Computed values

Crystal & Case & Theory & Remark & Result \\
\hline
reaction Cu(hfac)2* → Cu(hfac)* + hfac* on Cu(111) & hfac: hexafluoroacetylacetonate & harmonic transition-state theory on rev-vdW-DF2 & this method missed its lab check on barriers & log10 of the forward rate constant in s⁻¹ at 200 °C 11.5; log10 of the forward rate constant in s⁻¹ at 300 °C 11.7; log10 of the forward rate constant in s⁻¹ at 400 °C 11.9; log10 of the reverse rate coefficient in s⁻¹ per surface site at 300 °C, for unit coverages of the reacting species 11.9; reactive sticking coefficient at 300 °C (log10) 0.0 \\
gas-phase reaction H2O + Si(NH2)(OSiH3)3 → NH3 + Si(OH)(OSiH3)3 & second reactant: a molecular model of an amino group on oxide; surface modeled: silicon oxynitride & transition-state theory with Eckart tunneling on ωB97M-V//ωB97X-D3(BJ) & not checked against measurements & base-10 logarithm of the limiting high-pressure rate constant k_∞ in cm³ molecule⁻¹ s⁻¹ at 100 °C -27.8; base-10 logarithm of the limiting high-pressure rate constant k_∞ in cm³ molecule⁻¹ s⁻¹ at 200 °C -25.1; base-10 logarithm of the limiting high-pressure rate constant k_∞ in cm³ molecule⁻¹ s⁻¹ at 300 °C -23.3; base-10 logarithm of the limiting high-pressure rate constant k_∞ in cm³ molecule⁻¹ s⁻¹ at 400 °C -22.1 \\
non-crystalline SiO2 with 4.1 surface OH groups per square nanometer & reaction O-[C8H11O2Si]* + HfCl4 → O-HfCl3* + [C8H11O2Si]Cl at a full inhibitor layer of trimethoxy(phenyl)silane (bound by SiPh(OMe)3 + H* → SiC8H11O2* + CH4O; 2.1 per nm²), less one molecule per cell,, in-plane cell area 1.45 nm², pressure of the gas 10 Pa & transition-state theory on optB88-vdW//r2SCAN+rVV10 & not checked against measurements; one patch of a glass that a learned potential made; the reference layer relaxed to a lower form; the slab has a lower form; with estimated vibrations & log10 of the site-normalised net rate (s⁻¹) at 150 °C, parallel reactions not considered -14.9; log10 of the site-normalised net rate (s⁻¹) at 250 °C, parallel reactions not considered -9.7; log10 of the site-normalised net rate (s⁻¹) at 350 °C, parallel reactions not considered -7.7 \\
zinc-blende gallium monophosphide & phosphorus self-interstitial, charge 0, spin 1/2, about Cs symmetry, nucleus: P with 4 Ga at 2.33 to 2.37 Å, 4.66 Å from the atom with the most spin, mean of 2 alike & HSE06 & - & net spin within the atom's Voronoi cell 0.029 electrons; integrated s spin density inside the atomic PAW sphere 0.004 electrons; atomic p spin population ρ_p (PAW sphere) 0.015 electrons \\